DFT results

Formula, Space group, Functional, Remark, Net magnetic moment [μB/atom]
(SF3)(BF4), Cc, HSE06+D3, -, 0.00
CdCl4O2Tm2, "P-4m2, #115", r²SCAN+D4, 4f moments left out, 0.00
O5Pt2Zn, "Pnma, #62", HSE06, -, 0.00
K4MgP14, "P1, #1", r²SCAN, -, 0.00
Bi2F2O4Zr, "Aea2, #41", HSE06, -, 0.00
SiC, Cmc21, r²SCAN, -, 0.00
Cs4S3Te3, "P1, #1", r²SCAN+rVV10, -, 0.00
Al6La3O10Si6SrTh4, "R3m, #160", r²SCAN, -, 0.00
Ga4HfTa4W, "P4/m, #83", r²SCAN+rVV10, -, 0.00
MgHfO2, P63/mmc, GGA-PBEsol, -, 0.00
Ge3PbTe4, "R3m, #160", r²SCAN+rVV10, -, 0.00
TeO2 (tellurium dioxide), "I41/amd, #141", HSE06, -, 0.00
Ca2BN2, R-3m, r²SCAN, -, 0.00
Nd2BeO3, Immm, GGA-PBEsol, 4f moments left out, 0.00
manganocolumbite (manganese niobate), -, r²SCAN+U, -, 0.00
InCl (indium(I) chloride), "Cmcm, #63", r²SCAN, -, 0.00